1. niobium atom replacing tungsten in a free-standing 2H-WSe2 monolayer: r²SCAN+rVV10 (remark: depends on the cell's size; a carrier spreads over the cell; not checked against measurements) formation energy when neutral (from bcc Nb and bcc W) -0.96 eV
2. substitutional C at the S site in a freestanding 2H-WS2 monolayer under a tensile biaxial strain of 4%: rev-vdW-DF2 (remark: a lower bound, as the guest's own compounds aren't counted; not checked against measurements) formation energy when neutral (W-rich, with C from graphite) 2.44 eV, formation energy when neutral (S-rich, with C from graphite) 3.62 eV
3. O adatom on free-standing monolayer 2H-MoSe2: HSE06 (remark: the same atoms are lower as another defect; not checked against measurements) formation energy when neutral (from O2 gas) 0.54 eV
4. H-for-S substitution in a freestanding 1T-phase PtS2 monolayer: r²SCAN+rVV10 (remark: not checked against measurements) formation energy when neutral (from H2 gas and α-S) 2.00 eV
5. Mo on an outer site of N in free-standing monolayer MoSi2N4: r²SCAN+rVV10 (remark: not checked against measurements) formation energy when neutral (from bcc Mo and N2 gas) 7.58 eV
6. h-BN (monolayer, free-standing), defect: F_N: r²SCAN+rVV10 (remark: depends on the cell's size; a lower bound, as the guest's own compounds aren't counted; not checked against measurements) formation energy when neutral (B-rich, with F from F2 gas) -0.56 eV, formation energy when neutral (N-rich, with F from F2 gas) 2.13 eV
7. interstitial Te inside the layer in free-standing monolayer 2H-MoTe2: rev-vdW-DF2 (remark: the same atoms are lower as another defect; not checked against measurements) formation energy when neutral (from solid Te) 3.54 eV, formation energy when neutral (Mo-rich) 3.80 eV, formation energy when neutral (Te-rich) 3.54 eV
8. interstitial H inside the layer in free-standing monolayer 2H-MoS2: r²SCAN+rVV10 (remark: the same atoms are lower as another defect; not checked against measurements) formation energy when neutral (from H2 gas) 1.76 eV